With r2SCAN meta-GGA, we obtain for Zr at the Σ7 (321)[-111] symmetric tilt grain boundary in fcc Cu (substituting for Cu 1.1 Å from the boundary plane, one solute atom per 0.96 nm²) (remark: this method missed its lab check) an energy of the segregated solute minus that of the solute on a substitutional site in bulk Cu of -0.85 eV.
With GGA-PBEsol, we obtain for Hf at the coincidence interface of Cu(111) with Ta-terminated trigonal Ta2N(0001) (one solute atom per 0.72 nm², matched at 13:9 surface cells, rotated by 13.9°, Ta2N strained by -1.2% and -1.2%) (remark: not checked against measurements; an idealized interface, with no sites tried inside the Ta2N) a lowest segregation energy, referenced to a substitutional site in bulk Cu (negative values favour segregation) of -0.29 eV.
Calculations on sodium at the coincidence-lattice interface of copper (111) with the (0001) face of β-phase Si3N4 (interfacial solute density of one atom per 0.50 nm², 9:1 surface cells in coincidence at 0°, Si3N4 side strained by -0.3% and -0.3%) with RPBE (remark: not checked against measurements; an idealized interface, with no sites tried inside the Si3N4) yield a lowest segregation energy, referenced to a substitutional site in bulk Cu (negative values favour segregation) of -1.35 eV.